Task: estimate the RPBE//rev-vdW-DF2 result for CH3OH adsorbed on Mo(321) precovered with 2.7 CH2CHCH2 per nm² (1.11 nm² cell) (remark: the same calculation in rev-vdW-DF2 missed its lab check on clean surfaces).
Answer: binding energy to the surface (negative if bound) 0.11 eV and change in adsorption energy relative to the clean surface (positive = weaker binding) 0.56 eV

Q: What does LDA give for 6-layer MoS₂ with AbA BcB AbA BcB CaC BcB stacking (sites lettered from the bottom, anions in capitals) (remark: not checked against measurements; the LDA lacks long-range dispersion)?
A: The interlayer E_bind (per interface) is 12.56 meV/Å².

Q: What does optB86b-vdW give for a bilayer of H-MoSTe (Te-Mo-S from the bottom) on H-MoSTe (S-Mo-Te from the bottom) sliding from AbA BcB to AbA CaC stacking (sites lettered from the bottom, anions in capitals) (remark: not checked against measurements)?
A: The lattice constant (fixed at the monolayer value) is 3.339 Å, the change in the potential step ΔV = V(vacuum above) − V(vacuum below) is 40.8 mV, the reversible 2D polarisation P_⊥ (half the absolute change in perpendicular dipole moment per unit area) is 0.181 pC/m, the monolayer C11^2D is 112.0 N/m and the monolayer C12^2D is 23.7 N/m.

Task: estimate the RPBE//rev-vdW-DF2 result for the reaction Al(C2H5)2F* → Al(C2H5)2* + F* on Al-terminated Ni2Al3(10-11).
Answer: E_a from the adsorbed reactant 0.58 eV and E_a,app (from the gas-phase reactant) -0.45 eV